## (0001) face of ruthenium with 25% of its hcp hollows filled by oxygen in a 2×2 superstructure, surface Ru atom (bonded to 9 Ru, and to N of the adsorbate; 1.1 Å below the adsorbate-free surface's top heavy atom) beside intact adsorbed pyridine, coverage 0.99 per nm²
r2SCAN ΔSCF on r2SCAN+rVV10 geometries results
remark: its lab check passed, but had no case like this
Ru 3d5/2 BE (vs. EF, one-point calibration to experiment): 279.68 eV
Ru 3d5/2 binding energy shift relative to the substrate peak: -0.31 eV
Ru 3d5/2 initial-state shift vs. the substrate line: -0.29 eV
final-state contribution to the Ru 3d5/2 core-level shift relative to the substrate peak: -0.02 eV